Calculated properties

According to r²SCAN + T-matrix and Boltzmann transport, P on N's site in wurtzite AlN (space group P63mc) (charge +1, 1 unpaired electron, no free-carrier scattering, 1e20 defects/cm³, averaged over directions) (remark: this method missed its lab check on dopants that give free carriers; leaves out scattering by the defect's spin or reorientation) has a κ_lat at 300 K with the defects modeled as pure mass disorder of 292 W/(m K). At the HSE06 on r²SCAN geometries level, an O atom (bonded to 2 In and 2 Zn; 3.52 Å from the defect) at interstitial H (charge -1; as H on metal; nearest metals In at 2.0 Å, In at 2.0 Å, Zn at 2.8 Å, In at 2.9 Å and In at 3.8 Å) in non-crystalline In-Zn oxide of metal composition In:Zn = 1:1 (remark: such values missed their lab check; a learned potential made the glass; usually not the lowest form at this charge) shows a ¹⁷O quadrupolar coupling constant C_Q of -1.80 MHz. At the HSE level, interstitial Fe in beta-Si3N4 (charge +2, spin 2, about Ci symmetry, nucleus: Fe with 6 N at 2.38 Å, part of the defect and with the most spin) shows a N↑ − N↓ in the atom's Voronoi cell of 3.734 electrons, a local s-channel spin population (PAW-sphere projection) of 0.023 electrons, an integrated p spin density inside the atomic PAW sphere of 0.013 electrons and a d-orbital spin population in the atom's PAW sphere of 3.607 electrons. At the HSE level, interstitial H near the interface of SiO2 on Si0.75Ge0.25(110) strained to Si (5.2 Å into the amorphous SiO2 from interface 2, bonded to 1 O at charge +1, bonded to 1 Si at charge -1) (remark: one site in one model; this method missed its lab check) shows an isotropic part of the 1H hyperfine tensor at the atom with the largest spin, charge state 0 of 1460.5 MHz.